First-principles data

crystal	system	method	remark	result
pristine (001) facet of m-HfO2	C atom (bonded to 3 C, and to Hf of the surface) of intact adsorbed Ru(EtCp)2, adsorbed at a surface density of 0.95 × 10¹⁴ per cm²	PBEsol ΔSCF on r2SCAN+rVV10 geometries	not checked against measurements; the surface is metastable, as it has a lower form; partly dissociated, with a bond stretched by over 18%; a bond of the surface opens; less sure, as electrons probably drifted into a level that the hole pulls down	core-level C 1s binding-energy shift (relative to C bonded to 3 C and Ru in gaseous Ru(EtCp)2) -0.18 eV
(101) surface of α-cristobalite SiO2 with a single-silanol density of 4.9 nm⁻²	C atom (in C4H12NO3Si; bonded to 3 H and Si) of the adsorbed product of the step O-SiMe2(NMe2)* + O3 → O-SiMe(NMe2)(OOOMe)* (earlier: SiMe2(NMe2)2 binds at O-H and loses NMe2 as HNMe2), adsorbed at a surface density of 0.61 × 10¹⁴ per cm²	r2SCAN ΔSCF on r2SCAN+rVV10 geometries	not checked against measurements; the product may have lower forms	C 1s binding energy shift relative to C bonded to 3 H and one Si in gas-phase SiMe2(NMe2)2 0.25 eV; C 1s core-electron binding-energy shift excluding final-state effects, relative to C coordinated by 3 H and Si in gas-phase SiMe₂(NMe₂)₂ 0.77 eV; final-state (FS) component of the C 1s core-electron binding energy shift from C coordinated by 3 H and one Si in gas-phase bis(dimethylamino)dimethylsilane (BDMADMS) -0.52 eV